DFT results

compound  system  functional  remark  initial-state O 1s binding energy relative to the average for oxygen in the defect-free film [eV]  initial-state chemical shift of the O 1s XPS binding energy from the same atom's defect-free value [eV]
amorphous InGaZnO4 quenched at 3 K/ps  O atom (bonded to 2 Ga and 1 Zn; to 1 In, 2 Ga and 1 Zn without the defect; 3.90 Å from the defect) at interstitial H (charge -1; as a hydroxyl; nearest metals Zn at 2.3 Å, Zn at 2.6 Å, Zn at 2.6 Å, In at 2.7 Å and Zn at 2.9 Å)  r2SCAN meta-GGA  not checked against measurements; a learned potential made the glass; metals trap two of the electrons, and in HSE06 such forms are almost never as stable as charge +1; includes a lasting rearrangement of the glass; without the cell's charged background, about 0.2 eV higher per unit of positive charge; with the core hole its sign may differ  0.40  0.04